[transition-state theory on r2SCAN+rVV10] (101) face of α-cristobalite (SiO₂) bearing 4.9 silicon–hydrogen bonds per square nanometer, reaction SiMe3(NMe2) → SiMe3* + NMe2* (opening one of the surface's Si-O bonds; SiMe3(NMe2) = (dimethylamino)trimethylsilane), 1.63 nm² slab cell, gas phase at 10 Pa (remark: this method missed its lab check on sticking probabilities; with estimated vibrations): log10(A / s⁻¹) for the reaction from the adsorbed state at 250 °C = 10.1, log10 of the forward rate constant from the adsorbed state (s⁻¹) at 250 °C = -7.4
[transition-state theory on r2SCAN+rVV10] bare W(110), reaction [C4H12NSi]* + Mo(NtBu)2(NMe2)2 → NMe2* + [C4H12NSi]Mo(NtBu)2(NMe2)* (Mo(NtBu)2(NMe2)2 = bis(tert-butylimido)bis(dimethylamido)molybdenum) at a full inhibitor layer of bis(dimethylamino)dimethylsilane (bound by SiMe2(NMe2)2 → SiC4H12N* + C2H6N*; 1.3 per nm²), 1.48 nm² cell, gas at 10 Pa (remark: not checked against measurements; a higher saddle may lie on the way; with estimated vibrations): log10(A / s⁻¹) for the reaction from the adsorbed state at 250 °C = 9.3, log10 of the forward rate constant from the adsorbed state (s⁻¹) at 250 °C = -22.8
[transition-state theory on r2SCAN+rVV10] ruthenium (0001) surface with an ordered (2×2) oxygen adlayer in hcp hollows at 1/4 monolayer coverage, reaction aniline → C6H7N* (in which its C bonds to the surface's O), 1.01 nm² slab cell, gas phase at 10 Pa (remark: this method missed its lab check on sticking probabilities; with estimated vibrations): log10(A / s⁻¹) for the reaction from the adsorbed state at 250 °C = 11.9, log10 of the forward rate constant from the adsorbed state (s⁻¹) at 250 °C = 1.4
[transition-state theory on r2SCAN+rVV10] amorphous HfO2 with 6.7 OH per nm², reaction O-H* + Hf(MeCp)2Me(OMe) → O-Hf(MeCp)2Me* + MeOH (Hf(MeCp)2Me(OMe) = methoxo(methyl)bis(methylcyclopentadienyl)hafnium) at a full inhibitor layer of acetylacetone (enol) (bound by Hacac + OH* → C5H7O2* + H2O; 3.3 per nm²), 1.19 nm² cell, gas at 10 Pa (remark: not checked against measurements; a higher saddle may lie on the way; a lower path may exist; a spectator ligand has slipped on or left its metal; a surface atom is drawn up, over an unknown barrier; an unconfirmed saddle; one patch of a glass that a learned potential made; with estimated vibrations): log10(A / s⁻¹) for the reaction from the adsorbed state at 250 °C = 10.8, log10 of the forward rate constant from the adsorbed state (s⁻¹) at 250 °C = -21.0
[transition-state theory on r2SCAN+rVV10] Cu2O(100) with 5.6 bridging OH per nm² (a model of copper's native oxide), reaction AcOH → OAc* + H* (by O-H scission; AcOH = acetic acid), 1.43 nm² cell, gas at 10 Pa (remark: this method missed its lab check on sticking probabilities; with estimated vibrations): log10(A / s⁻¹) for the reaction from the adsorbed state at 250 °C = 12.5, log10 of the forward rate constant from the adsorbed state (s⁻¹) at 250 °C = 8.3
[transition-state theory on r2SCAN+rVV10] amorphous TiO₂ with 4.1 OH per nm² plus the O-MoOF₃* groups left by O-H* + MoOF₄ → O-MoOF₃* + HF, reaction MoOF3* + H2 → MoHF3(OH)*, 1.46 nm² slab cell, gas phase at 10 Pa (remark: not checked against measurements; one patch of a glass that a learned potential made; the reference surface relaxed to a lower form; with estimated vibrations): log10(A / s⁻¹) for the reaction from the adsorbed state at 250 °C = 11.2, log10 of the forward rate constant from the adsorbed state (s⁻¹) at 250 °C = -5.3
[transition-state theory on r2SCAN+rVV10] bare Cu(111), reaction [C6H13S]* + Hf(NMe2)4 → NMe2* + [C6H13S]Hf(NMe2)3 (Hf(NMe2)4 = tetrakis(dimethylamido)hafnium) at a full inhibitor layer of hexanethiol (bound by HexSH → C6H13S* + ½ H2; 6.1 per nm²), less one molecule per cell,, 1.48 nm² cell, gas at 10 Pa (remark: not checked against measurements; from a constrained structure, not a true saddle; with estimated vibrations): log10(A / s⁻¹) for the reaction from the adsorbed state at 250 °C = 9.9, log10 of the forward rate constant from the adsorbed state (s⁻¹) at 250 °C = -42.2
[transition-state theory on r2SCAN+rVV10] bare Mo(110) slab, reaction Mo(NtBu)2(NMe2)2 → Mo(NtBu)(NMe2)2* + NtBu* (Mo(NtBu)2(NMe2)2 = bis(tert-butylimido)bis(dimethylamido)molybdenum) at a full inhibitor layer of pyridine (bound by pyridine → C5H4N* + ½ H2; 4.6 per nm²), less one molecule per cell,, 1.54 nm² slab cell, gas phase at 10 Pa (remark: not checked against measurements; from a constrained structure, not a true saddle; its electronic state is in doubt; the inhibitors move aside, over an unknown barrier; with estimated vibrations): log10(A / s⁻¹) for the reaction from the adsorbed state at 250 °C = 9.5, log10 of the forward rate constant from the adsorbed state (s⁻¹) at 250 °C = -35.3